Computed values

* MgZrPdZn in F-43m: vdW-DF-cx ΔE_f -0.5 eV per atom